In3Ga2As4P in Cm by SCAN+rVV10 (remark: doubtful: the cell isn't fully relaxed) -> hole effective mass m_h* harmonically averaged over directions 0.055 m0, ΔH_mix relative to Ga5As4P (Imm2) and In5As4P (Imm2) 19.57 meV atom⁻¹